1. gaseous ZrH(vinyl)3, name: hydridotrivinylzirconium: ωB97M-V//ωB97X-D3(BJ) C 2p share of the orbital emptied by vertical ionization 64 %, H 1s share of the orbital emptied by vertical ionization 18 %, Zr 5s share of the orbital emptied by vertical ionization 8 %, C 2s share of the orbital emptied by vertical ionization 6 %, root-mean-square radius of the orbital emptied by vertical ionization 2.3 Å